{"compound": "titanium trisulfide", "space_group": "P2₁/m", "method": "r2SCAN+rVV10 and r2SCAN", "average electronic dielectric constant": 9.71}
{"compound": "CuHg₂AlTe₄", "space_group": "Pmn2₁", "method": "r2SCAN+rVV10 and r2SCAN", "average electronic dielectric constant": 10.68}
{"compound": "barium magnesium fluoride", "space_group": "Cmcm", "method": "DFT-r2SCAN", "average electronic dielectric constant": 2.26}
{"compound": "HfSe3", "space_group": "P21/m", "method": "DFT-r2SCAN", "average electronic dielectric constant": 9.30, "average static dielectric constant": 12.5, "average polar phonon energy [meV]": 22, "average phonon energy [meV]": 18}